First-principles data

PBEsol ΔSCF on HSE06 geometries gives a C atom (bonded to 1 H at 1.09 Å and 3 Si at 1.86 to 1.87 Å; bonded to the added H; 3.9 Å into the 4H-SiC from the interface at the Si face (0001) of 4H-SiC) at a Si vacancy with added 2 H (charge 0; 3.0 Å into the 4H-SiC from the interface at the Si face (0001) of 4H-SiC) in a stack of SiO2 on the polar faces of 4H-SiC (remark: atoms' shifts narrowly missed their lab check; one small model of the interface) a C 1s core-level shift relative to the same atom in the defect-free structure of -0.06 eV, a contribution of initial-state effects to the carbon 1s XPS shift compared with the same atom without the defect of -0.27 eV and a C 1s ΔBE, final-state part (with defect minus without, same atom) of 0.21 eV.